{"compound": "NbRuCu", "space_group": "I4mm", "system": "(110) surface, 9.1 Å film", "method": "r2SCAN meta-GGA", "DOS within ~0.2 eV of E_F [states/eV per atom]": 0.693}
{"compound": "tetragonal PdAgZn2", "space_group": "P4/mmm, no. 123", "system": "(110) facet, film 8.0 angstroms in thickness", "method": "r2SCAN meta-GGA", "remark": "doubtful", "DOS within ~0.2 eV of E_F [states/eV per atom]": 0.316}
{"compound": "Nb2Co3Sn", "space_group": "P63/mmc", "system": "(10-10) surface, 12.9 Å film", "method": "r2SCAN meta-GGA", "DOS within ~0.2 eV of E_F [states/eV per atom]": 1.190}
{"compound": "tetragonal Hf2RhAu3", "space_group": "P4mm, no. 99", "system": "(110) facet, film 9.8 angstroms in thickness", "method": "HSE06 hybrid DFT", "DOS within ~0.2 eV of E_F [states/eV per atom]": 0.319}
{"compound": "tetragonal Ta5Ga3", "space_group": "I4/mcm, no. 140", "system": "(100) facet, film 10.2 angstroms in thickness", "method": "r2SCAN meta-GGA", "DOS within ~0.2 eV of E_F [states/eV per atom]": 0.748}
{"compound": "cubic VCrFe2", "space_group": "F-43m, no. 216", "system": "(110) facet, film 4.0 angstroms in thickness", "method": "AM05", "DOS within ~0.2 eV of E_F [states/eV per atom]": 1.235, "spin polarization P close to the Fermi level [%]": 2.00, "largest on-site spin moment [μ_B]": 1.721}
{"compound": "hexagonal TaCrAlC", "space_group": "P-6m2, no. 187", "system": "(11-20) facet, film 7.4 angstroms in thickness", "method": "DFT-LDA", "DOS within ~0.2 eV of E_F [states/eV per atom]": 0.713, "spin polarization P close to the Fermi level [%]": 12.52, "largest on-site spin moment [μ_B]": 2.819}
{"compound": "monoclinic CaY5Se6", "space_group": "C2/m, no. 12", "system": "(010) facet, film 12.1 angstroms in thickness", "method": "BEEF-vdW", "DOS within ~0.2 eV of E_F [states/eV per atom]": 0.573}
{"compound": "CaNbB4", "system": "thin film exposing the (11-20) face, roughly 8 Å in thickness, outermost Ca sites occupied by Sr", "method": "HSE06 hybrid DFT", "DOS within ~0.2 eV of E_F [states/eV per atom]": 0.310}
{"compound": "tetragonal Y4InSe3", "space_group": "I4/mmm, no. 139", "system": "(100) facet, film 5.8 angstroms in thickness", "method": "r2SCAN+rVV10", "remark": "doubtful", "DOS within ~0.2 eV of E_F [states/eV per atom]": 0.439}
{"compound": "rhombohedral Au3Sn3Bi", "space_group": "R-3, no. 148", "system": "(0001) facet, film 12.1 angstroms in thickness", "method": "r2SCAN+SOC", "DOS within ~0.2 eV of E_F [states/eV per atom]": 0.495}
{"compound": "monoclinic V2Sn3Se10", "space_group": "C2/m, no. 12", "system": "free-standing 2D crystal, 2-layer", "method": "r2SCAN+D3(BJ)", "DOS within ~0.2 eV of E_F [states/eV per atom]": 0.312, "spin polarization P close to the Fermi level [%]": 64.37, "largest on-site spin moment [μ_B]": 1.483}
{"compound": "hexagonal Co3Zn", "space_group": "P-6m2, no. 187", "system": "(11-20) facet, film 3.8 angstroms in thickness", "method": "HSE12s", "remark": "doubtful: the cells may be in different spin or electronic states, so their differences needn't come from the stated change", "DOS within ~0.2 eV of E_F [states/eV per atom]": 0.303, "spin polarization P close to the Fermi level [%]": -18.26, "largest on-site spin moment [μ_B]": 2.379}
{"compound": "tetragonal HfTi2Ga2", "space_group": "P4/mbm, no. 127", "system": "(100) facet, film 7.2 angstroms in thickness", "method": "rev-vdW-DF2", "DOS within ~0.2 eV of E_F [states/eV per atom]": 1.275}
{"compound": "La2AuZnSi2", "space_group": "P-6m2", "system": "(11-20) surface, 10.6 Å film", "method": "LDA (VWN)", "DOS within ~0.2 eV of E_F [states/eV per atom]": 0.725}
{"compound": "tetragonal TiNb2B2", "space_group": "P4/mbm, no. 127", "method": "mBEEF", "DOS within ~0.2 eV of E_F [states/eV per atom]": 0.672}